First-principles data

Task: estimate the PET-OMAD-S (machine-learned potential) result for Pt2Pd2GeSi3 [Pm].
Answer: formation energy -0.64 eV per atom

Q: What does SevenNet-0 (machine-learned potential) give for CoAl2 [Cmmm] (remark: doubtful: it relaxed to a cell whose proportions differ from the given one's by over 8%; without LO-TO splitting)?
A: The highest zone-center phonon is 388 cm⁻¹.

Q: What does DFT (PBEsol) give for Mn₃Ni₃GeP₂ [P-6, No. 174]?
A: The density of states within about 0.2 eV of the Fermi level is 0.605 states/eV per atom, the spin polarisation near the Fermi level is -65.69 % and the largest spin moment on one atom is 2.622 μB.

Task: estimate the MACE-MPA-0 (machine-learned potential) result for Sr₂MgBiO₆ [Fm-3m, No. 225].
Answer: lowest optical phonon at the zone centre (negative if imaginary) -172.6 cm⁻¹

Task: estimate the DFT-LDA result for GeAs₂S₂Te₂ [R3m, No. 160].
Answer: formation energy -0.04 eV per atom

Task: estimate the GFN1-xTB (tight binding) result for TaNbW₂S₈ [P1, No. 1] (remark: doubtful: the average over energy may be far from the value at the Fermi level itself, and can even change the other way).
Answer: density of states within about 0.4 eV of the Fermi level 0.596 states/eV per atom

Task: estimate the MACE-MPA-0 (machine-learned potential) result for ZrP₂ [Pnma, No. 62].
Answer: formation energy -0.94 eV per atom

Q: What does DFT-LDA give for ordered GaTe₀.₅Se₀.₅ [R3m, No. 160]?
A: The lowest optical phonon at the zone centre (negative if imaginary) is 52.32 cm⁻¹.

Q: What does vdW-DF-cx give for Al₄N₃P [Amm2, No. 38]?
A: The density of states within about 0.2 eV of the Fermi level is 0.062 states/eV per atom.

Task: estimate the PET-MAD-S 1.6 (machine-learned potential) result for HfTiO4 [P21/c].
Answer: volume 11.4 Å³ per atom

Task: estimate the PET-OMat-S (machine-learned potential) result for YSc₂Ga₂N₅ [R3m, No. 160].
Answer: formation energy -1.09 eV per atom

Task: estimate the LDA+U result for CrAlO₂Cl₂ [Pmm2, No. 25] (uniaxial strain ε = -1.5% along [010]).
Answer: electron effective mass 1.25 electron masses